| formula | case | method | remark | surface stress f<sub>xx</sub> (x along the 5.16 Å cell edge, tensile > 0) [N/m] | τ<sub>⊥</sub> (surface stress normal to the 5.16 Å cell edge, tension positive) [N/m] | shear surface stress along the 5.16 Å cell edge (absolute value) [N/m] |
|---|---|---|---|---|---|---|
| t-HfO<sub>2</sub> (100) slab in vacuum (P42/nmc, 8 cation layers) | orientation given for a 3.6 × 3.6 × 5.2 Å bulk cell, each surface with 3 NH in place of 3 O per 37 Å² | r²SCAN+rVV10 | not checked against measurements; it may have no barrier to the lower form; only metastable | 0.00 | 7.92 | 0.01 |
| a free-standing (110) film of 6 cation layers cut from tetragonal (P42/nmc) ZrO2 | indexed on a 3.6 × 3.6 × 5.2 Å cell, at +1.5% biaxial strain, bare, held to its symmetry | r²SCAN+rVV10 | not checked against measurements; keeps its phase only while its symmetry is held | 3.67 | 6.54 | 0.01 |